Calculated properties

Within DFT (r2SCAN), Hf6Ga2C (space group P4/mmm) (remark: doubtful: two programs disagree under PBEsol) is found to have an extinction coefficient at 589 nm of 2.635.

YLuN2 (space group P-3m1) (at 8 GPa) was studied in MS1 (remark: doubtful), where its extinction coefficient at 589 nm equals 0.843.

Within DFT-PBEsol, 4H-Ge (applied [11-20]–[1-100] shear of +1.5%) is found to have an extinction coefficient at 589 nm of 1.969, a refractive index at 193 nm of 0.797 and an extinction coefficient at 193 nm of 2.550. Measurements on unstrained Ge (amorphous) find a refractive index of 4 (long-wavelength limit).

Within PBE0-1/3, tetragonal Sr₂Ca₂AsBiO (space group I4mm, No. 107) ((110) biaxial strain, ε = +3%) (remark: doubtful) is found to have an extinction coefficient at 589 nm of 0.000.